{"compound": "W2SiGe", "space_group": "P2/m", "method": "HSE06", "aggregate shear-wave velocity VS [km s⁻¹]": 2.430, "elastic-constant Debye temperature TD [K]": 330.7}
{"compound": "NbO-type MoN", "method": "mBEEF", "mean density of states in a window of roughly ±0.2 eV centred on EF [states/eV per atom]": 0.357}
{"compound": "In3Ga2P3As2", "space_group": "Imm2", "method": "HSE06", "lowest ω_opt(Γ) (< 0 if imaginary) [cm⁻¹]": 53.36}
{"compound": "BeGaB", "space_group": "F-43m", "method": "SevenNet-l3i5 (machine-learned potential)", "ΔEf [eV/atom]": 0.1}